{"formula": "tetragonal Ba3InSe4Br", "sg": "I4/mcm", "xc": "r2SCAN+rVV10", "electron effective mass for density of states calculations [m_e]": 0.46, "effective DOS Nc (T = 300 K) [cm⁻³]": 7.8e+18, "E_CB2 − E_CB1 [eV]": 0.40, "effective mass (holes) [m_e]": 0.83, "DOS effective mass m*_DOS (holes) [m_e]": 0.91, "Nv at 300 K [cm⁻³]": 2.2e+19}
{"formula": "tetragonal Ca2AgZn3Sn4", "sg": "P-4m2", "xc": "DFT-r2SCAN", "heat of formation [eV per atom]": -0.31}